DFT results

Task: estimate the PBEsol result for TiCuAl₂ in I4̄m2.
Answer: Drude plasma energy ħω_p along the c axis 5.409 eV, ⟨ρλ⟩ (orientational average) 9.584 10⁻¹⁶ Ω m², basal-plane ρλ 11.30 10⁻¹⁶ Ω m², ρ × λ parallel to the c axis 7.348 10⁻¹⁶ Ω m², Poisson's ratio (Voigt–Reuss–Hill average) 0.291 and longitudinal sound velocity v_l (polycrystalline) 6.460 km/s